Q: What does DFT (r2SCAN) give for B1 Ca1 Li1 O3 (space group P6̄c2, hexagonal)?
A: The ΔE_f is -2.83 eV/atom.

Q: What does DFT (r2SCAN) give for Cu5 Li2 S5 (space group P3m1, trigonal)?
A: The ΔE_f is -0.55 eV/atom.

Q: What does DFT (r2SCAN) give for Al1 Li3 O5 Si1 (space group Pna2₁, orthorhombic) (spin polarization neglected)?
A: The ΔE_f is -2.69 eV/atom.

Q: What does r2SCAN+rVV10 give for Cs3BP2 (space group C2/c)?
A: The ΔE_f is -0.59 eV/atom.

Task: estimate the DFT (r2SCAN) result for B3 Cu1 S8 Si1 Zn1 (space group P4̄, tetragonal).
Answer: ΔE_f -0.57 eV/atom

Task: estimate the DFT (PBE) result for Rh2 Sn1 Y1 (space group Fm3̄m, cubic).
Answer: ΔE_f -0.76 eV/atom

Task: estimate the DFT (r2SCAN) result for Cu2 O4 Sr1 (space group Fmmm, orthorhombic).
Answer: ΔE_f -1.44 eV/atom

Q: What does DFT (r2SCAN) give for Ca1 Co3 Ni2 (space group P6/mmm, hexagonal)?
A: The ΔE_f is 0.04 eV/atom.

Q: What does DFT (r2SCAN) give for KCr2H7 (space group Amm2)?
A: The ΔE_f is -0.09 eV/atom.

Q: What does r2SCAN+rVV10 give for Br1 Cs1 F4 Tl4 (space group Cmcm, orthorhombic)?
A: The ΔE_f is -1.90 eV/atom.

Q: What does DFT (r2SCAN) give for NaAlGe₂O₆ clinopyroxene?
A: The ΔE_f is -2.25 eV/atom.

Q: What does r2SCAN+rVV10 give for Mn1 O6 P2 (space group C2, monoclinic)?
A: The ΔE_f is -2.30 eV/atom.

Task: estimate the r2SCAN+U result for Cl6 Fe1 Mn2 (space group C2/m, monoclinic).
Answer: ΔE_f -1.49 eV/atom

Task: estimate the DFT (r2SCAN) result for CsLa2CuTe4 (space group Cmcm).
Answer: ΔE_f -1.49 eV/atom

Q: What does r2SCAN+U give for K2NiO3 (space group Cmcm)?
A: The ΔE_f is -1.21 eV/atom.

Task: estimate the r2SCAN+rVV10 result for Au1 Pd1 (space group I4₁/amd, tetragonal).
Answer: ΔE_f -0.11 eV/atom

Task: estimate the r2SCAN+rVV10 result for As1 Li7 Te2 (space group Cmcm, orthorhombic).
Answer: ΔE_f -1.00 eV/atom

Task: estimate the DFT (PBE) result for P1 Sn1 Sr1 (space group P4/nmm, tetragonal).
Answer: ΔE_f -0.76 eV/atom

Q: What does DFT (r2SCAN) give for Cu2 O6 Tc1 Zn1 (space group P1̄, triclinic)?
A: The ΔE_f is -1.12 eV/atom.

Q: What does r2SCAN+rVV10 give for Be2AlB6 (space group Immm)?
A: The ΔE_f is 0.33 eV/atom.

Q: What does DFT (r2SCAN) give for La1 O6 Y3 (space group R3̄m, rhombohedral)?
A: The ΔE_f is -3.39 eV/atom.

Task: estimate the DFT (r2SCAN) result for NiAl2O4 (space group Imma).
Answer: ΔE_f -2.69 eV/atom
When NiAl2O4 (cubic, Fd-3m) is measured, the formation enthalpy is -1939 kJ/mol (298 K).

Q: What does r2SCAN+U give for spinel MnFe₂O₄?
A: The ΔE_f is -1.83 eV/atom.
In experiments on it, the formation enthalpy is -293.5 kcal/mol (spinel, 298 K, galvanic cell EMF).

Q: What does DFT (r2SCAN) give for TiCrB (space group P-62m)?
A: The ΔE_f is -0.44 eV/atom.

Q: What does r2SCAN+rVV10 give for Cs1 Mo2 Nb1 S6 (space group P6̄2m, hexagonal)?
A: The ΔE_f is -1.26 eV/atom.

Q: What does DFT (r2SCAN) give for Mn2 Na2 O1 S2 (space group I4/mmm, tetragonal)?
A: The ΔE_f is -1.43 eV/atom.

Task: estimate the DFT (PBE) result for Ba1 Cl3 Tl1 (space group Pnma, orthorhombic).
Answer: ΔE_f -1.98 eV/atom

Task: estimate the r2SCAN+rVV10 result for Cl1 Cu1 (space group P4₂/m, tetragonal).
Answer: ΔE_f -0.54 eV/atom
When Cl1 Cu1 (F-43m) is measured, the formation enthalpy is -136.8 kJ/mol (298 K).

Q: What does DFT (PBE) give for CoNiB2 (space group I41md)?
A: The ΔE_f is -0.31 eV/atom.

Q: What does DFT (r2SCAN) give for Co1 Ni1 Ti2 (space group Fm3̄m, cubic)?
A: The ΔE_f is -0.35 eV/atom.

Task: estimate the hybrid DFT (HSE06) result for Cl3 Co1 Rb1 (space group Pm3̄m, cubic).
Answer: ΔE_f -1.53 eV/atom

Task: estimate the DFT (r2SCAN) result for YNi2Si (space group Pnma).
Answer: ΔE_f -0.71 eV/atom